At the optB88-vdW//r2SCAN+rVV10 level, MoCl5 adsorbed on a full inhibitor layer of (dimethylamino)trimethylsilane (bound by SiMe3(NMe2) + H* → SiC3H9* + C2H7N; 3.9 per nm²), less one molecule per cell, on amorphous Ta$_{2}$O$_{5}$ surface with an OH density of 4.7 nm⁻² (1.27 nm² cell) (remark: not checked against measurements; one patch of a glass that a learned potential made; the slab has a lower form) shows a ΔE$_{ads}$ for the molecularly adsorbed state (negative = stable) of -0.68 eV.